When the (110) surface of monoclinic AgMo$_{5}$ (C2/m) (7.7 Å film) is calculated with DFT-PBEsol, the work function is 4.1 eV.
When the (311) surface of elemental silver (15.9 Å film) is calculated with TM, the work function is 4.2 eV. When Ag (fcc, Fm-3m) is measured, the work function is 4.26 eV.